Calculated properties

gaseous sulfur hexafluoride (SF6), S atom (bonded to 6 F), isolated molecular species by CCSD(T) with a fixed core hole on r²SCAN+rVV10 geometries => core-level S 2p3/2 binding-energy shift (relative to S bonded to 2 H in gaseous H2S) 9.98 eV
clean (110)-oriented InP surface, S atom (in SH; bonded to H, and to In of the surface) of the adsorbed product of the step H2S → SH* + H* (H2S dissociates at a bond to H), surface coverage 0.68 nm⁻² by r²SCAN ΔSCF on r²SCAN+rVV10 geometries (remark: not checked against measurements; the product may have lower forms) => core-level S 2p3/2 binding-energy shift (relative to S bonded to 2 H in gaseous H2S) -4.11 eV, initial-state part of the S 2p3/2 shift (relative to S bonded to 2 H in gaseous H2S) -0.99 eV, final-state (screening) part of the S 2p3/2 shift (relative to S bonded to 2 H in gaseous H2S) -3.12 eV
hydroxylated hexagonal La₂O₃(0001) (10.0 OH/nm²), S atom (in SH; bonded to H, and to La of the surface; accepting 5 H bonds from O) of reacted H2S (split into SH (on La) and H (on O)), surface coverage 0.83 nm⁻² by HSE06 ΔSCF on r²SCAN+rVV10 geometries (remark: not checked against measurements; one of several forms of this termination; the surface is metastable, as it has a lower form; other products may be lower; a little less sure, as it converged slowly) => core-level S 2p3/2 binding-energy shift (relative to S bonded to 2 H in gaseous H2S) -5.45 eV